{"formula": "initially bare wurtzite ZnO(10-10) after replacing 3.0 O per nm² by 2 Cl apiece", "case": "lateral cell area of 1.34 nm²", "xc": "rev-vdW-DF2//r2SCAN+rVV10", "remark": "a rebuilt layer, which a real surface needn't reach", "shift of the vacuum level from the unmodified surface (against the potential deep in the slab) [eV]": 0.39}
{"formula": "initially bare HfO₂(-111) (monoclinic phase), 1.5 O/nm² exchanged, 2 Cl in for every O out", "case": "lateral cell area of 1.31 nm²", "xc": "HSE06//r2SCAN+rVV10", "shift of the vacuum level from the unmodified surface (against the potential deep in the slab) [eV]": 0.61}
{"formula": "surface of amorphous InGaZnO₄, initially clean, with HBr adsorbed at an areal density of 3.4 nm⁻²", "case": "lateral cell area of 1.16 nm²", "xc": "RPBE//r2SCAN+rVV10", "remark": "a rebuilt layer, which a real surface needn't reach; one patch of a glass that a learned potential made", "shift of the vacuum level from the unmodified surface (against the potential deep in the slab) [eV]": -0.30}
{"formula": "HCl/SnO₂(110) (rutile, 1.6 molecules nm⁻² adsorbed on the clean surface)", "case": "lateral cell area of 1.29 nm²", "xc": "rev-vdW-DF2//r2SCAN+rVV10", "remark": "sensitive to the slab's thickness", "shift of the vacuum level from the unmodified surface (against the potential deep in the slab) [eV]": -0.02}
{"formula": "OH-terminated β-Ga₂O₃(010) (5.8 terminal and 5.8 bridging groups per nm²) after exchange of 8.7 OH groups per nm² for bromine", "case": "lateral cell area of 1.37 nm²", "xc": "HSE06//r2SCAN+rVV10", "remark": "a rebuilt layer, which a real surface needn't reach", "shift of the vacuum level from the unmodified surface (against the potential deep in the slab) [eV]": 1.85}
{"formula": "(111) surface of cubic bixbyite In₂O₃, initially clean, after substitution of 2 Br for each of 1.7 O atoms per nm²", "case": "lateral cell area of 1.78 nm²", "xc": "HSE06//r2SCAN+rVV10", "shift of the vacuum level from the unmodified surface (against the potential deep in the slab) [eV]": 0.56}
{"formula": "4H-SiC(0001), with one H on each top Si atom, after adsorbing 12.2 H per nm²", "case": "lateral cell area of 0.98 nm²", "xc": "r2SCAN+rVV10", "remark": "a rebuilt layer, which a real surface needn't reach; on the hexagonally stacked one of this polytype's two terraces; this method missed its lab check on level shifts", "shift of the vacuum level from the unmodified surface (against the potential deep in the slab) [eV]": -0.33}
{"formula": "OH-bearing a-Ta₂O₅ + 1.6 HF(ads)/nm² in a rearranged geometry", "case": "lateral cell area of 1.27 nm²", "xc": "r2SCAN+rVV10", "remark": "one patch of a glass that a learned potential made", "shift of the vacuum level from the unmodified surface (against the potential deep in the slab) [eV]": 0.53}
{"formula": "slab of AlN(0001) passivated with NH₂ on ¾ of its uppermost Al atoms and NH₃ on the remaining ¼, after one-for-one replacement of NH₂ by Cl to a coverage of 6.0 Cl/nm²", "case": "lateral cell area of 1.00 nm²", "xc": "RPBE//r2SCAN+rVV10", "remark": "a rebuilt layer, which a real surface needn't reach; the polar slab has an unscreened field", "shift of the vacuum level from the unmodified surface (against the potential deep in the slab) [eV]": 2.10}
{"formula": "OH-bearing a-Al₂O₃ + 5.4 HF(ads)/nm² in a rearranged geometry", "case": "lateral cell area of 1.11 nm²", "xc": "r2SCAN+rVV10", "remark": "a rebuilt layer, which a real surface needn't reach; one patch of a glass that a learned potential made", "shift of the vacuum level from the unmodified surface (against the potential deep in the slab) [eV]": 0.48}
{"formula": "initially bare Si0.5Ge0.5(100), with buckled dimers (p(2×2)), after adsorbing 3.3 HF per nm²", "case": "lateral cell area of 1.23 nm²", "xc": "r2SCAN+rVV10", "remark": "one random arrangement of the alloy; this method missed its lab check on level shifts", "shift of the vacuum level from the unmodified surface (against the potential deep in the slab) [eV]": 0.38}
{"formula": "initially clean Ge(100)-p(2×2) with buckled dimers after adsorption of 7.8 Br atoms per nm²", "case": "lateral cell area of 1.28 nm²", "xc": "r2SCAN+rVV10", "remark": "a rebuilt layer, which a real surface needn't reach; this method missed its lab check on level shifts", "shift of the vacuum level from the unmodified surface (against the potential deep in the slab) [eV]": 1.10}
{"formula": "β-Si₃N₄(0001) with 6.0 OH and 6.0 NH per nm², after replacing 0.7 OH per nm² by F", "case": "lateral cell area of 1.50 nm²", "xc": "rev-vdW-DF2//r2SCAN+rVV10", "remark": "the starting surface has a lower form", "shift of the vacuum level from the unmodified surface (against the potential deep in the slab) [eV]": -0.04}
{"formula": "initially bare rutile TiO2(110), after adsorbing 3.5 HF per nm²", "case": "1.15 nm² cell", "xc": "HSE06//r2SCAN+rVV10", "remark": "a rebuilt layer, which a real surface needn't reach; sensitive to the slab's thickness", "shift of the vacuum level from the unmodified surface (against the potential deep in the slab) [eV]": 0.06}
{"formula": "fluorinated MgO(111) with 13.1 bridging F atoms per nm², in which 6.6 O atoms per nm² are then each replaced by 2 F", "case": "lateral cell area of 0.92 nm²", "xc": "RPBE//r2SCAN+rVV10", "remark": "a rebuilt layer, which a real surface needn't reach", "shift of the vacuum level from the unmodified surface (against the potential deep in the slab) [eV]": 0.51}
{"formula": "rearranged form of α-cristobalite SiO2(101) with NH2, after replacing 1.2 NH2 per nm² by Cl", "case": "lateral cell area of 1.63 nm²", "xc": "HSE06//r2SCAN+rVV10", "remark": "the surface is metastable, as it has a lower form", "shift of the vacuum level from the unmodified surface (against the potential deep in the slab) [eV]": 0.67}
{"formula": "InP(110) surface carrying 5.4 adsorbed hydrogen atoms per nm², with no adsorbates beforehand", "case": "lateral cell area of 1.47 nm²", "xc": "RPBE//r2SCAN+rVV10", "remark": "r2SCAN+rVV10 missed its lab check on level shifts", "shift of the vacuum level from the unmodified surface (against the potential deep in the slab) [eV]": -0.27}
{"formula": "GaAs(110) surface carrying 4.4 adsorbed chlorine atoms per nm², with no adsorbates beforehand", "case": "lateral cell area of 1.35 nm²", "xc": "RPBE//r2SCAN+rVV10", "remark": "a rebuilt layer, which a real surface needn't reach; r2SCAN+rVV10 missed its lab check on level shifts", "shift of the vacuum level from the unmodified surface (against the potential deep in the slab) [eV]": 0.86}
{"formula": "Si(111) with one H on every top Si atom after H→Br exchange of 7.8 per nm²", "case": "lateral cell area of 1.15 nm²", "xc": "HSE06//r2SCAN+rVV10", "remark": "r2SCAN+rVV10 missed its lab check on level shifts", "shift of the vacuum level from the unmodified surface (against the potential deep in the slab) [eV]": 0.85}
{"formula": "diamond(100)(2×1) + 15.8 F/nm², adsorbed on the bare symmetric-dimer surface", "case": "lateral cell area of 1.01 nm²", "xc": "RPBE//r2SCAN+rVV10", "remark": "r2SCAN+rVV10 missed its lab check on level shifts; r2SCAN+rVV10's magnetism here may be an artefact", "shift of the vacuum level from the unmodified surface (against the potential deep in the slab) [eV]": 1.37}
{"formula": "monolayer MoS2, after adsorbing 8.6 H per nm²", "case": "1.40 nm² cell", "xc": "r2SCAN+rVV10", "remark": "a rebuilt layer, which a real surface needn't reach", "shift of the vacuum level from the unmodified surface (against the potential deep in the slab) [eV]": -0.39}
{"formula": "reconstructed hydroxylated hexagonal La₂O₃(0001) (OH-terminated) with 5.0 OH/nm² replaced by Br", "case": "lateral cell area of 1.20 nm²", "xc": "HSE06//r2SCAN+rVV10", "remark": "a rebuilt layer, which a real surface needn't reach", "shift of the vacuum level from the unmodified surface (against the potential deep in the slab) [eV]": 2.74}
{"formula": "GaN(0001) with every outermost Ga singly capped (OH:H₂O = 3:1), after adsorptive uptake of 1.0 HCl nm⁻²", "case": "lateral cell area of 1.05 nm²", "xc": "HSE06//r2SCAN+rVV10", "remark": "the polar slab has an unscreened field; the starting surface has a lower form", "shift of the vacuum level from the unmodified surface (against the potential deep in the slab) [eV]": 0.39}
{"formula": "hydroxylated bixbyite Y₂O₃(111) surface bearing 3.1 bridging OH/nm², after 3.1 OH/nm² were substituted by Cl", "case": "lateral cell area of 1.94 nm²", "xc": "rev-vdW-DF2//r2SCAN+rVV10", "shift of the vacuum level from the unmodified surface (against the potential deep in the slab) [eV]": 1.70}